DFT results

formula, space group, system, functional, result
Nb5Te4, I4/m, "B substituting for Te, 1 in 12", rev-vdW-DF2, density of states within about 0.4 eV of the Fermi level 0.588 states/eV per atom
SnGeTe3, No. 162, "neutral Sn-on-Ge antisite defect, 30-atom cell", optB86b-vdW, density of states within about 0.4 eV of the Fermi level 0.357 states/eV per atom
SnSi3, Pm, "Sb substituting for Sn (site 3 of 3), 1 in 6", WC, density of states within about 0.4 eV of the Fermi level 0.201 states/eV per atom
B5N3As2, No. 8, "Al on the B site (site 3 of 5), 20% Al", DFT-PBEsol, density of states within about 0.4 eV of the Fermi level 0.158 states/eV per atom
PtB2, No. 59, -, DFT-PBEsol, density of states within about 0.4 eV of the Fermi level 0.312 states/eV per atom
Ge10Si3C3, P3m1, -, GFN1-xTB (tight binding), density of states within about 0.4 eV of the Fermi level 0.164 states/eV per atom
Sr2Au3AgAl4, No. 21, -, r2SCAN+SOC, density of states within about 0.4 eV of the Fermi level 0.449 states/eV per atom
Au2SiSb5Se6, No. 1, close pair, DFT (r2SCAN), density of states within about 0.4 eV of the Fermi level 0.321 states/eV per atom
C15 TiCr2, -, "Na on the Cr site, 1 in 16", HISS, density of states within about 0.4 eV of the Fermi level 0.571 states/eV per atom
ζ′-Au5Sn, -, "Be on the Au site (next to 10 Au and 2 Sn), 1 in 20", DFT (r2SCAN), density of states within about 0.4 eV of the Fermi level 0.263 states/eV per atom
ScNiSn, No. 189, "neutral Sn-site vacancy, 27-atom cell", EV93, density of states within about 0.4 eV of the Fermi level 0.513 states/eV per atom
CoIrF6, R-3, "Fe substituting for Co, 1 in 4", hybrid DFT (HSE06), density of states within about 0.4 eV of the Fermi level 0.132 states/eV per atom; spin polarisation near the Fermi level -100 %; net spin moment of the cell 17 μB; largest spin moment on one atom 4.253 μB
TaSn3S2Se6, P3m1, "neutral S-on-Se antisite (site 5 of 6), 36-atom cell", HSE06+D3(BJ), density of states within about 0.4 eV of the Fermi level 0.171 states/eV per atom
YB6, No. 221, "Pd on the Y site, 1 in 4", DFT-PBEsol, density of states within about 0.4 eV of the Fermi level 0.101 states/eV per atom
Ca2RhPt3Si4, No. 21, -, AM05, density of states within about 0.4 eV of the Fermi level 0.402 states/eV per atom
PtAg3, No. 139, "Au on the Ag site (site 1 of 2), 1 in 24", TM, density of states within about 0.4 eV of the Fermi level 0.299 states/eV per atom